First-principles data

Task: estimate the HSE result for the (001) surface of Sc3Se2S (space group Immm) (17.1 Å film).
Answer: electron work function 3.01 eV

Q: What does HSE give for a (010) film of MnB4 (about 11 Å thick) (remark: doubtful)?
A: The electron work function is 5.80 eV.

Task: estimate the r2SCAN+SOC result for a plutonium(010) slab (space group Fddd) (4.1 Å film).
Answer: electron work function 3.20 eV

Q: What does HSE give for the (10-10) surface of HfNiGa (space group P-62m) (17.6 Å film)?
A: The electron work function is 4.06 eV.

Q: What does DFT-LDA give for a (010)-oriented slab of ordered GaP0.5Sb0.5 (about 7 Å thick ({11-20} on the underlying hexagonal axes), with In for the outermost Ga)?
A: The electron work function is 4.54 eV.

Q: What does GGA-PBEsol give for an YMg5Ba4(110) slab (space group P4/mmm) (8.7 Å film)?
A: The electron work function is 2.71 eV.

Task: estimate the MGGAC result for a Pd2Te3(10-11) slab (space group R-3c) (5.8 Å film).
Answer: electron work function 5.15 eV

Task: estimate the GGA-PBEsol result for a Cu4Ti3Ge2(10-10) slab (space group P-62m) (5.3 Å film).
Answer: electron work function 3.83 eV

Task: estimate the r2SCAN+D3(BJ)-ATM result for an Y3Sb2Te(11-20) slab (space group P-3m1) (8.6 Å film).
Answer: electron work function 3.48 eV

Q: What does r²SCAN give for a La4CaTe5(001) slab (space group I4/mmm) (16.0 Å film)?
A: The electron work function is 2.94 eV.

Task: estimate the DFT-LDA result for a ZnAu2Hf(110) slab (space group Fm-3m) (6.9 Å film).
Answer: electron work function 4.12 eV

Task: estimate the r²SCAN result for the (10-10) surface of Ti3Pd4In2 (space group P-3m1) (7.7 Å film).
Answer: electron work function 4.23 eV

Q: What does r²SCAN give for a GaAg2Ca4(10-11) slab (space group R-3m) (13.1 Å film)?
A: The electron work function is 2.67 eV.

Task: estimate the r²SCAN result for a Heusler AlCu2Sc(110) slab (6.5 Å film).
Answer: electron work function 4.00 eV

Q: What does optB88-vdW give for a Zn2Mg2Sr(100) slab (space group I4/mmm) (11.0 Å film)?
A: The electron work function is 3.44 eV.

Task: estimate the GGA-PBEsol result for a SnAuPd(110) slab (space group I4mm) (7.5 Å film).
Answer: electron work function 4.59 eV

Task: estimate the r2SCAN+SOC result for an Al8Ir2V(001) slab (space group Immm) (16.6 Å film).
Answer: electron work function 4.69 eV

Q: What does r²SCAN give for the (10-10) surface of La4AgZn2Al (space group R-3m) (7.6 Å film)?
A: The electron work function is 2.93 eV.

Task: estimate the HSE result for a Mo8W(101) slab (space group I4/mmm) (8.9 Å film).
Answer: electron work function 3.83 eV

Q: What does HSE03 give for the (100) surface of W3Al8 (space group C2/m) (8.9 Å film)?
A: The electron work function is 4.16 eV.

Q: What does r²SCAN give for the (10-10) surface of ThIrAl (space group P-62m) (18.5 Å film)?
A: The electron work function is 2.86 eV.

Q: What does HSE give for a ZnLaSi(11-20) slab (space group P6_3/mmc) (6.3 Å film)?
A: The electron work function is 3.65 eV.

Q: What does DFT-LDA give for a neutral missing In atom (site 1 of 8) in a sheet of In8TeS2Se5 (32-atom cell) (remark: doubtful)?
A: The electron work function is 5.55 eV.

Q: What does GGA-PBEsol give for a NbZr3C2N2(11-20) slab (space group P-6m2) (7.9 Å film)?
A: The electron work function is 3.66 eV.